DFT results

- Ca2RuSnO6 (I4/m): MACE-MPA-0 (machine-learned potential) (remark: not the ground state) V/N 13 Å3/atom
- InScN₂ (P4/mmm, No. 123): GGA-PBEsol V/N 12 Å3/atom